Calculated properties

orthorhombic PF₃ (Ama2, orthorhombic) (at a pressure of 2 GPa) was studied in M06-HF, where its calculated band-gap energy equals 13.50 eV.

Within PBEsol, rutile VO2 (P42/mnm) (+1.12% shear strain between [110] and [001]) is found to have a mean density of states in a window of roughly ±0.2 eV centred on EF of 0.507 states/eV per atom, a spin polarization near EF of 81.73 %, a max. atomic spin moment ms of 0.861 μ_B, a total energy per atom referenced to zero strain of 0.510 meV atom⁻¹ and a shearing stress of 1.514 GPa.